O vacancy near the Al2O3/As-terminated In0.5Ga0.5As(001) interface, 1.0 Å into the amorphous Al2O3 from interface 1, the upper As-terminated (001) face of In0.5Ga0.5As against Al2O3, total charge +1, reaction: H in the O vacancy → the vacancy + H on a nearby anion / r²SCAN + harmonic transition-state theory (remark: one path at one site in one model; more than one step, with one saddle converged; only H's modes are counted; no tunnelling; not checked against measurements) / deuterium kinetic isotope effect (kH/kD) on the forward rate constant at 125 °C 2.1 / deuterium kinetic isotope effect (kH/kD) on the forward rate constant at 400 °C 1.7 / KIE (kH/kD) of the reverse reaction at 125 °C 4.3 / KIE (kH/kD) of the reverse reaction at 400 °C 2.4
the reaction SiBr3* → SiBr2* + Br* on Si-terminated C49-TiSi2(021) (axes a < c < b) / harmonic transition-state theory on r²SCAN+rVV10//rev-vdW-DF2 (remark: the same calculation in rev-vdW-DF2 missed its lab check on barriers; the saddle is mainly another motion than the bond's breaking) / log10 of the rate constant of the forward reaction in s⁻¹ at 200 °C 7.5 / log10 of the rate constant of the forward reaction in s⁻¹ at 300 °C 8.4 / log10 of the rate constant of the forward reaction in s⁻¹ at 400 °C 8.9 / 300 °C reverse rate constant per site at unit coverages, log10(k/s⁻¹) 1.2
HfSiO4 (space group #141), H-H pair (H(i)–H(i)), charge 0, C2 symmetry, local vibrational mode: the highest of 2, mainly a stretch of H-H / HSE06 at r²SCAN's lattice / harm. freq. 4466 cm^-1
gaseous RuI4, name: ruthenium tetraiodide / ωB97M-V//ωB97X-D3(BJ) (remark: not checked against measurements; probably a little low, as the bonds to iodine come out too short) / EA_vert 3.28 eV
amorphous indium gallium oxide with an atomic In:Ga ratio of 1:1, Ga atom (neighbours O at 1.83, 1.84 and 1.86 Å; nearest metal Ga at 3.09 Å; 1.74 Å from the defect) at an O vacancy (charge +1; the missing O was bonded to 1 In and 2 Ga; nearest metals Ga at 1.7 Å, In at 1.9 Å, Ga at 2.5 Å, Ga at 3.3 Å and In at 3.4 Å) / DFT-r2SCAN (remark: a learned potential made the glass; this form is never the stable one in HSE06) / s-orbital spin population in the atom's PAW sphere 0.043 electrons / atomic p spin population (PAW sphere) 0.075 electrons / d spin density integrated over the atom's PAW sphere 0.012 electrons
gaseous RuCpEt(CO)2⁺, doublet, cation of: dicarbonyl(cyclopentadienyl)(ethyl)ruthenium / ωB97X-D3(BJ) / zero-point energy 4.617 eV
Pca2_1 HfO2 (111) slab in vacuum (2 cation layers), c as polar axis, positive polar surface functionalized with OH⁻ and negative one with H⁺, areal density 1 per 45 Å² each / r²SCAN+rVV10 (remark: not checked against measurements) / avg. OH–cation bond length (CN 2, negative polar face) 2.19 Å / average net Bader charge of 2-fold cation-coordinated OH at the negative polar surface -0.70 e
the gas-phase dissociative ionization e⁻ + TeO2F → TeO2⁺ + F + 2 e⁻ / r²SCAN-D4//ωB97X-D3(BJ) (remark: not checked against measurements) / thermodynamic threshold (T = 0 K) 13.27 eV
niobium at the coincidence-lattice interface of molybdenum (110) with the oxygen-terminated (0001) face of α-quartz SiO2, solute replacing the most compressed Mo atom, one per 1.19 nm², 17:6 surface-cell coincidence, 4.7° rotation, strain on SiO2 -0.9% and -4.3% / DFT-r2SCAN (remark: not checked against measurements; an idealized interface, with no sites tried inside the SiO2; the partner has distorted) / segregation energy ΔE_seg from a bulk Mo substitutional site (negative if bound) -0.65 eV
W substituting for one Ta atom at a depth of 1.3 Å in Al-terminated Al3Ta(110) / BEEF-vdW on rescaled rev-vdW-DF2 geometries (remark: the same calculation in rev-vdW-DF2 missed its lab check on pure metals) / W-for-Ta substitution energy vs. solid tungsten and tantalum 0.67 eV / ΔE_seg (this site minus the equivalent site at 4.0 Å depth) 0.08 eV
clean Mo(110), C atom (bonded to H, 2 C and Hf; one of 10 alike) of intact adsorbed HfCp2Cl2, surface concentration Γ = 0.89 nm⁻² / r²SCAN on r²SCAN+rVV10 geometries (remark: at best metastable, as a reacted form is lower; a charge-transfer final state, so the main line may lie higher) / Bader charge on C in the core-hole state, including the charge of the hole -1.30 e / Bader electrons gained by the adsorbate upon core-hole creation (overestimates the charge transfer) 0.80
ZnO in the flat-layer P6_3/mmc-type hexagonal structure (planarity imposed), 50% of cation sites occupied by Ca, zero stress, one Zn24Ca24O48 special quasirandom structure (SQS) / DFT (LDA) (remark: not checked against measurements) / ΔE relative to wurtzite 20.4 meV per formula unit
CH3NH2* → CH2NH2* + H* on the Si-terminated NbSi2(10-12) surface / harmonic transition-state theory on r²SCAN+rVV10//rev-vdW-DF2 (remark: the same calculation in rev-vdW-DF2 missed its lab check on barriers) / 300 °C reverse rate constant per site at unit coverages, log10(k/s⁻¹) -2.1 / log10 of the fraction of gas-phase collisions with the surface that lead to reaction at 300 °C -6.1
polar orthorhombic (Pca21) HfO2 with N on 3.12% of the anion sites and compensating vacancies on 1.56% of the O sites, (111) film at +2% biaxial strain, Hf32O61N2 cell, single domain, axis 1 the long one and 3 along the polarization as counted from fluorite / r²SCAN+rVV10 (remark: not checked against measurements) / piezoelectric modulus d33,f of a laterally clamped film along the surface normal -0.53 pm/V
Ge-alloyed polar Pca2₁ ZrO2 with Ge on 6.25% of cation sites, (111) film, 0% biaxial strain, Zr30Ge2O64 SQS cell, single domain, axis 1 = long axis, axis 3 ∥ P (fluorite reference) / DFT-PBEsol (remark: not checked against measurements) / piezoelectric stress coefficient e33 -1.87 C/m² / piezoelectric stress coefficient e31 -2.22 C/m² / piezoelectric stress coefficient e32 -2.10 C/m² / piezoelectric stress coefficient e15 -0.40 C/m² / piezoelectric stress coefficient e24 0.95 C/m²
reaction 3 MoO2Cl2(g) + 5 Si2Cl6(g) + 6 H2(g) → Mo3Si(s) + 9 SiCl4(g) + 6 H2O(g) / ωB97M-V with measured sublimation enthalpies and rev-vdW-DF2's formation energy of the solid (remark: this method missed its lab check) / ΔH_298K for the reaction -10.51 eV